Computed values

lone Mn adatom on 1.5% biaxially compressed Ni(111) / RPBE / d_min(adatom–Ni) at the saddle point of the lowest-energy hopping path 2.35 Å / transition-state height above the clean surface's topmost atom, for the lowest-barrier hop 1.92 Å / Bader charge at the transition state of the lowest-barrier hop 0.54 e / abs(μ_spin) on the adatom (Hirshfeld, easiest-hop saddle) 4.41 μB